DFT results

- amorphous InGaZnO4 of low density (5.24 g/cm³), O atom (bonded to 3 Ga at 1.85 to 1.86 Å), defect-free, quenched sample 3: HSE06 on r2SCAN geometries (remark: such values missed their lab check; a learned potential made the glass) oxygen-17 quadrupolar coupling C_Q 5.58 MHz
- a-In–Ga–Zn–O with cation ratio In:Ga:Zn = 2:2:1, O atom (bonded to 2 In and 1 Ga; 3.25 Å from the defect) at interstitial H (charge +1; as a hydroxyl; nearest metals Ga at 2.3 Å, Ga at 2.4 Å, Ga at 2.6 Å, Zn at 2.7 Å and In at 2.7 Å): HSE06 on r2SCAN geometries (remark: such values missed their lab check; a learned potential made the glass) oxygen-17 quadrupolar coupling C_Q 4.52 MHz